DFT results

When a neutral Cu-on-Bi antisite in BaCuBiTe3 [P-1] (36-atom cell, from the pure elements) is calculated with AM05 (remark: doubtful: it includes the strain energy of another functional's geometry), the E_f is 1.44 eV.
When La10Sn4O3 [I4/mmm] is calculated with DFT-LDA, the mean density of states in a window of roughly ±0.4 eV centred on EF is 0.819 states/eV per atom.
We ran SevenNet-0 (machine-learned potential) on a (010)-oriented double perovskite Ca2CoTeO6 surface (slab thickness = 5.6 Å) and found that its surface energy per unit area is 0.96 J m⁻².
When a neutral Fe-on-Mg antisite in MgFeAlO4 [Imma] (28-atom cell) is calculated with HSE06 hybrid DFT (remark: doubtful), the calculated maximum bandgap in the neighbourhood of the Fermi energy is 1.177 eV.
We ran GAM on Na2Tl3Br5 [C2/m] (remark: doubtful) and found that its effective mass of electrons is 0.48 m_0.
We ran r2SCAN meta-GGA on Pd8Au [I4/mmm] and found that its a is 8.338 Å, its length of lattice vector c is 3.938 Å, its ρ_calc is 12.72 g/cc, its mean nearest-neighbour (NN) spacing is 2.762 Å and its minimum atomic pair distance r_min is 2.755 Å.
We ran vdW-DF-C09 on a neutral Sn vacancy (8-fold site) in CsRb3Cd2Sn2 [Pm] (32-atom cell) (remark: doubtful) and found that its net spin magnetic moment per cell is 0.000 Bohr magnetons.
When a neutral Ni vacancy (site 4 of 5) in PtNi5GeSi5 [Pm] (24-atom cell, from the pure elements) is calculated with r2SCAN meta-GGA, the E_f is 1.46 eV.